Simulation summary

We ran GGA-PBE on BaZn<sub>2</sub>B<sub>2</sub> in No. 139 and found that its density is 5.543 g/cm³, its mean distance to the nearest neighbour is 2.430 Å, its lattice constant a is 3.885 Å, its lattice constant c is 11.50 Å and its mean distance from the Zn site to its 4 nearest neighbours is 2.214 Å.
We ran GGA-PBE on B2 PtAl in Pm-3m (+0.75% biaxial strain in the (001) plane) and found that its density is 12.46 g/cm³, its mean distance to the nearest neighbour is 2.679 Å, its shortest distance from Pt to its first shell of neighbours is 2.679 Å, its longest distance from Pt to its first shell of neighbours is 2.679 Å and its strain normal to the (001) plane is -1.172 %. Measurements on unstrained PtAl (P213) find a density of 12.8 g/cm³ (X-ray).
When chalcopyrite silver indium telluride is calculated with GGA-PBE, the density is 5.661 g/cm³, the mean distance to the nearest neighbour is 2.823 Å, the lattice constant a is 6.568 Å, the lattice constant c is 13.00 Å and the shortest distance from Ag to another atom is 2.812 Å. When AgInTe2 (I-42d) is measured, the density is 6.12 g/cm³ (chalcopyrite, X-ray) and a = 6.42, c = 12.59 Å (chalcopyrite, 298 K).
We ran GGA-PBE on Mn<sub>3</sub>SnO in No. 166 and found that its density is 7.296 g/cm³, its mean distance to the nearest neighbour is 2.204 Å, its lattice constant a is 5.696 Å, its lattice constant c is 7.279 Å and its mean distance from the O site to its 6 nearest neighbours is 2.043 Å.
When CuScO2 in P4/mmm is calculated with GGA-PBEsol, the density is 5.670 g/cm³, the mean distance to the nearest neighbour is 2.028 Å, the lattice constant a is 3.826 Å and the lattice constant c is 2.811 Å.
When Re2SSe3 in #156 is calculated with PBE+D3(BJ), the density is 9.690 g/cm³, the mean distance to the nearest neighbour is 2.480 Å, the lattice constant a is 3.170 Å, the lattice constant c is 12.63 Å and the mean distance from the Re site to its 6 nearest neighbours is 2.500 Å.
When rock salt germanium monotelluride is calculated with GGA-PBEsol, the density is 6.465 g/cm³, the mean distance to the nearest neighbour is 2.952 Å, the lattice constant a is 5.903 Å and the mean distance from the Ge site to its 6 nearest neighbours is 2.952 Å. In experiments on GeTe (Fm-3m), the density is 5.97 g/cm³ (NaCl type, solid at the melting point) and a = 6 Å (cubic rock-salt).
When BC8 tin is calculated with GGA-PBE, the density is 5.971 g/cm³, the mean distance to the nearest neighbour is 2.876 Å, the lattice constant a is 8.083 Å and the mean distance from the Sn site to its 4 nearest neighbours is 2.896 Å. In the lab, Sn (white tin, I41/amd) shows a density of 7.3 g/cm³ (293 K).